{"formula": "reactant complex of the gas-phase protolysis Al(CH3CH(CH3)O)(CH3)2 + CH3CH2OH → Al(CH3CH(CH3)O)(CH3CH2O)(CH3) + CH4", "case": "singlet state", "xc": "ωB97X-D3(BJ)", "separation of the hydrogen and carbon atoms between which the reaction forms a bond [Å]": 3.52, "MBO(H–C) for the bond formed during the reaction": 0.00}
{"formula": "transition state of the gas-phase protolysis Pt(CH3)2(cod) + PH3 → Pt(CH3)(PH2)(cod) + CH4", "case": "singlet path, step 1 of 2; cod: 1,5-cyclooctadiene", "xc": "ωB97X-D3(BJ)", "separation of the hydrogen and carbon atoms between which the reaction forms a bond [Å]": 2.55, "MBO(H–C) for the bond formed during the reaction": 0.00}
{"formula": "transition state of the gas-phase protolysis Pt(CH3)3Cp + HBr → Pt(CH3)2CpBr + CH4", "case": "singlet channel, step 2 out of 2", "xc": "ωB97X-D3(BJ)", "separation of the hydrogen and carbon atoms between which the reaction forms a bond [Å]": 1.15, "MBO(H–C) for the bond formed during the reaction": 0.74}
{"formula": "the transition state of the gas-phase protolysis Ti(CH3)2Cp2 + HCl → Ti(CH3)Cp2Cl + CH4", "case": "singlet path", "xc": "ωB97X-D3(BJ)", "forming H–C bond length [Å]": 1.43, "Mayer bond order of the forming H-C bond": 0.33}
{"formula": "product complex of the gas-phase protolysis Ni(CH2CHCH2)Cp + HBr → NiCpBr + CH3CHCH2", "case": "singlet state", "xc": "ωB97X-D3(BJ)", "separation of the hydrogen and carbon atoms between which the reaction forms a bond [Å]": 1.10, "MBO(H–C) for the bond formed during the reaction": 0.96}
{"formula": "the reactant complex of the gas-phase protolysis Rh(EtCp)(chd) + HCOOH → Rh(HCOO)(chd) + EtCpH", "case": "singlet; EtCpH: 1-ethylcyclopentadiene, chd: 1,3-cyclohexadiene", "xc": "ωB97X-D3(BJ)", "separation of the hydrogen and carbon atoms between which the reaction forms a bond [Å]": 2.54, "MBO(H–C) for the bond formed during the reaction": 0.03}
{"formula": "pre-reactive complex for the protonolysis reaction Ta(CH3)3Cl2 + N2H4 → Ta(NH2NH)(CH3)2Cl2 + CH4 in the gas phase", "case": "singlet state", "xc": "ωB97X-D3(BJ)", "separation of the hydrogen and carbon atoms between which the reaction forms a bond [Å]": 3.33, "MBO(H–C) for the bond formed during the reaction": 0.00}
{"formula": "reactant complex of the gas-phase protolysis Al(CH3CH(CH3)O)(CH3O)(CH3) + CH3OH → Al(CH3CH(CH3)O)(CH3O)2 + CH4", "case": "singlet state", "xc": "ωB97X-D3(BJ)", "separation of the hydrogen and carbon atoms between which the reaction forms a bond [Å]": 3.69, "MBO(H–C) for the bond formed during the reaction": 0.00}
{"formula": "intermediate of the gas-phase protolysis Pt(CH3)3Cp + HI → Pt(CH3)2CpI + CH4", "case": "spin multiplicity 1, reacting bonds limited to the existing Pt-C and the new H-C", "xc": "ωB97X-D3(BJ)", "separation of the hydrogen and carbon atoms between which the reaction forms a bond [Å]": 1.15, "MBO(H–C) for the bond formed during the reaction": 0.72}
{"formula": "the transition state of the gas-phase protolysis ScCp2Cl + HCOOH → Sc(HCOO)CpCl + CpH", "case": "singlet path", "xc": "ωB97X-D3(BJ)", "forming H–C bond length [Å]": 1.33, "Mayer bond order of the forming H-C bond": 0.48}
{"formula": "reactant complex of the gas-phase protolysis Ir(cod)Cp + HCOOH → Ir(HCOO)(cod) + CpH", "case": "singlet; cod: 1,5-cyclooctadiene", "xc": "ωB97X-D3(BJ)", "separation of the hydrogen and carbon atoms between which the reaction forms a bond [Å]": 2.65, "MBO(H–C) for the bond formed during the reaction": 0.03}
{"formula": "pre-reactive complex for the protonolysis reaction Ta(CH3)2(OH)Cl2 + H2O → Ta(CH3)(OH)2Cl2 + CH4 in the gas phase", "case": "singlet state", "xc": "ωB97X-D3(BJ)", "separation of the hydrogen and carbon atoms between which the reaction forms a bond [Å]": 3.06, "MBO(H–C) for the bond formed during the reaction": 0.00}
{"formula": "product complex of the gas-phase protolysis NiCp2 + PH3 → Ni(PH2)Cp + CpH", "case": "multiplicity = 3", "xc": "ωB97X-D3(BJ)", "separation of the hydrogen and carbon atoms between which the reaction forms a bond [Å]": 1.10, "MBO(H–C) for the bond formed during the reaction": 0.91}
{"formula": "an intermediate of the gas-phase protolysis Ru(CH3)Cp(CO)2 + CH3OH → Ru(CH3O)Cp(CO)2 + CH4", "case": "singlet, in which the incoming O or N is bound to a CO's carbon", "xc": "ωB97X-D3(BJ)", "separation of the hydrogen and carbon atoms between which the reaction forms a bond [Å]": 1.10, "MBO(H–C) for the bond formed during the reaction": 0.94}
{"formula": "transition state for conversion of In(CH3)3 and H2O2 into In(CH3)2(OOH) and CH4 by homogeneous vapor-phase protonolysis", "case": "reaction path with 2S+1 = 1", "xc": "ωB97X-D3(BJ)", "forming H–C bond length [Å]": 1.44, "Mayer bond order of the forming H-C bond": 0.46}
{"formula": "product complex of the gas-phase protolysis NiCp(NO) + HI → NiI(NO) + CpH", "case": "singlet state", "xc": "ωB97X-D3(BJ)", "remark": "spin-contaminated", "separation of the hydrogen and carbon atoms between which the reaction forms a bond [Å]": 1.10, "MBO(H–C) for the bond formed during the reaction": 0.91}
{"formula": "reactant complex of the gas-phase protolysis Rh(C2H4)2Cp + CH3C(O)OH → Rh(CH3C(O)O)(C2H4)2 + CpH", "case": "singlet state", "xc": "ωB97X-D3(BJ)", "separation of the hydrogen and carbon atoms between which the reaction forms a bond [Å]": 2.69, "MBO(H–C) for the bond formed during the reaction": 0.00}
{"formula": "transition state for conversion of Pt(CH3)I(CO)2 and HI into PtI2(CO)2 and CH4 by homogeneous vapor-phase protonolysis", "case": "reaction path with 2S+1 = 1", "xc": "ωB97X-D3(BJ)", "forming H–C bond length [Å]": 1.44, "Mayer bond order of the forming H-C bond": 0.35}
{"formula": "intermediate of the gas-phase silylation Rh(MeCp)(chd) + SiH4 → Rh(SiH3)(chd) + MeCpH", "case": "singlet, whose only reacting bonds are the old Rh-C and the new Rh-Si, off the path; MeCpH: 1-methylcyclopentadiene, chd: 1,3-cyclohexadiene", "xc": "ωB97X-D3(BJ)", "separation of the hydrogen and carbon atoms between which the reaction forms a bond [Å]": 2.83, "MBO(H–C) for the bond formed during the reaction": 0.06}